Simulation summary

rev-vdW-DF2 run on reaction MoO(acac)2(OH)* → MoO2(acac)2* + H* on Mo(111), acac: acetylacetonate (remark: this method missed its lab check; close to its periodic image, so may depend on the cell's size; the barrier may be far too high, as the path may not begin at the reactant's lowest pose) finished: activation energy (E_a) relative to the adsorbed reactant state = 1.75 eV
r2SCAN+rVV10//rev-vdW-DF2 run on RuCl2(CO)3(ads) → RuCl(CO)3(ads) + Cl(ads) on RuAl(110) with mixed Al/Ru termination (remark: the same calculation in rev-vdW-DF2 missed its lab check; the barrier may be too low, as DFT didn't follow the whole path; it probably has a faster way to split; the slab's lower magnetic state isn't used) finished: activation energy (E_a) relative to the adsorbed reactant state = 0.07 eV, saddle-point energy with respect to the gaseous reactant = -5.48 eV